First-principles data

ZnPdRhHf [I-4m2], lattice fixed to that of HfRhNiZn by PBEsol => phonon-limited basal-plane resistivity at 300 K 29.43 μΩ cm, phonon contribution to the c-axis resistivity at 300 K 3.742 μΩ cm, electron-phonon coupling strength λ 0.187, electron mean free path (EMFP) at 300 K 15.27 nm